At the DFT-PBE level, Pb2CoWO6 in R3 shows a largest local moment of 2.48 μ_B and a magnetic polarization J of 0.00 T.
According to r²SCAN+U+rVV10, cesium trichlorotitanate(III) (CsTiCl3) in #194 (remark: the magnetic order is undecided) has a largest local moment of 1.61 μ_B, a magnetic polarization J of 0.00 T and a ferromagnetic stabilization energy relative to the lowest competing magnetic order of 0.0 meV per magnetic atom.
According to DFT-r2SCAN, ScCo2Zn in #225 has a largest local moment of 1.08 μ_B, a magnetic polarization J of 0.00 T, a Fermi-level spin polarization magnitude of 0.0 % and a ferromagnetic stabilization energy relative to the lowest competing magnetic order of -61.7 meV per magnetic atom.
According to DFT-r2SCAN, K3Mn(CO3)As in #4 has a largest local moment of 4.10 μ_B, a magnetic polarization J of 0.00 T and a ferromagnetic stabilization energy relative to the lowest competing magnetic order of -369 meV per magnetic atom.